Y4HfN5 (I4/m); r2SCAN+rVV10; bulk modulus: 193 GPa
Nb36Ga17SiC18 (P-6m2); r2SCAN; shear modulus: 112 GPa; Young's modulus: 280 GPa